Computed values

crystal  symmetry  functional  remark  heat of formation [eV per atom]
CoPtAsI  P3m1  GGA-PBEsol  -  0.03
tetragonal PtCd3Se3Te  P4/mmm, no. 123  r²SCAN  -  -0.38
monoclinic RuCo5O8  Cm, no. 8  PBE+U  -  -1.35
In5PAs4  R3m  r2SCAN+D3(BJ)  doubtful: it includes the strain energy of another functional's geometry  -0.36